We ran PET-MAD-S 1.6+D3(BJ) (machine-learned potential) on ordered GaTe₀.₂₅Se₀.₇₅ (P3m1) and found that its volume is 25.8 Å³/atom.